Ba3SrNb2O9 in P6_3/m, (10-14) facet, top layer 2 O, then O, from the bulk band edges by HSE06 → conduction band minimum below the vacuum level 1.2 eV
Ca3BN3 in P4/mmm, (210) facet, top layer a half-occupied layer of Ca2N, then CaBN2, from the bulk band edges by r2SCAN → conduction band minimum below the vacuum level 1.3 eV
ZnBe2Se3 in Cc, (101) facet, top layer Se, then ZnBe2Se, from the bulk band edges by r2SCAN → conduction band minimum below the vacuum level 2.9 eV
Hg2GeSiP4 in I-4, (110) facet, top layer P, then HgGe, from the bulk band edges by r2SCAN → conduction band minimum below the vacuum level 4.2 eV
CsNa2BO3 in Pmmn, (010) surface, ending in Na over CsBO3, from the bulk band edges by HSE06 → conduction band minimum below the vacuum level -2.1 eV
Ba2GdCl7 in P2_1/c, (010) facet, top layer Cl, then Gd, from the bulk band edges by HSE06 → conduction band minimum below the vacuum level 2.2 eV
Ca2ZrTiGe2O10 in P-1, (110) surface, ending in O over O, O, O and Ca2ZrTiGe2O2, from the bulk band edges by HSE06 → conduction band minimum below the vacuum level 3.2 eV
BiInS3 in Pnma, (103) facet, top layer BiS, then S, 3 S, InS and BiIn, from the bulk band edges by r²SCAN+rVV10 → conduction band minimum below the vacuum level 3.9 eV